First-principles data

## In3AlN4 in Pmm2, No. 25, substitutional lead on the indium site (site 2 of 2), 1 in 12
DFT-r2SCAN results
lattice parameter a: 3.409 Å
cell parameter along the b axis: 6.924 Å
length of lattice vector c: 4.852 Å
mean dopant-site bond length (CN = 4): 2.245 Å
relative change in volume per atom: 1.342 %

## Ba4PdAu in C2/c, No. 15
DFT-r2SCAN results
lattice parameter a: 9.456 Å
cell parameter along the b axis: 18.61 Å
length of lattice vector c: 8.019 Å
ρ: 4.955 g/cm³
mean nearest-neighbour (NN) spacing: 3.167 Å
lattice parameter β (conventional cell): 125.9 degrees